DFT results

[MS-PBEl] TlLaSSe (P-6m2): calculated minimum vertical band gap = 2.652 eV
[HSE06] Cs2LiAlCl6 (Fm-3m), +1.5% biaxial strain in the (111) plane: calculated minimum vertical band gap = 5.280 eV, total energy per atom referenced to zero strain = 1.788 meV/atom, mean in-plane stress σ_∥ (positive = tensile) = 0.702 GPa
[r²SCAN+D4] beta-TeO3, under 2 GPa pressure: calculated minimum vertical band gap = 2.076 eV
[M08-HX] zinc-blende CdSe (F-43m): calculated minimum vertical band gap = 3.752 eV; vs experimental value: band gap 1.7 eV (sphalerite, 300 K, direct)